Calculated properties

Calculations on the Cl_{C}–Ti_{Si} pair in 4H-carborundum (4H polytype, charge -1, spin 1, on the quasi-cubic site of C and the quasi-cubic site of Si, about Cs symmetry, nucleus: C with 3 Si at 1.81 to 1.82 Å and 1 Ti at 2.05 Å, 2.05 Å from the atom with the most spin, mean of 3 alike) with r²SCAN on HSE06 geometries yield a spin density integrated over the atom's Voronoi cell of 0.036 electrons. With DD-PBE0 on HSE06 geometries, we obtain for the Sc_{Hf}–H_{i} pair in ordered Hf0.5Zr0.5O2 (Pc) (polar orthorhombic phase, Hf and Zr in alternate (001) planes, charge +1, spin 1/2, about C1 symmetry, nucleus: Sc with 7 O at 2.05 to 2.32 Å and 1 H at 2.28 Å, part of the defect, 2.15 Å from the atom with the most spin) a spin density integrated over the atom's Voronoi cell of -0.012 electrons. With PBEsol on HSE06 geometries, we obtain for the Nb_{Hf}–V_{O} pair in baddeleyite-type hafnium dioxide (charge -2, spin 1/2, on the O site with 4 Hf at a mean 2.20 Å, about C1 symmetry, nucleus: Hf with 7 O at 2.04 to 2.28 Å, 3.45 Å from the atom with the most spin) a spin density integrated over the atom's Voronoi cell of 0.003 electrons. Calculations on the Hf_{Si}–Mg_{Si} pair in beta-trisilicon tetranitride (charge -1, spin 1/2, about Cs symmetry, nucleus: Si with 4 N at 1.64 to 1.77 Å, 3.43 Å from the atom with the most spin, mean of 2 alike) with r²SCAN on HSE06 geometries yield a spin density integrated over the atom's Voronoi cell of 0.001 electrons.